RbPbBi [P63mc], +3% biaxial strain in the (11-20) plane | PBE0 | calculated direct band gap: 1.079 eV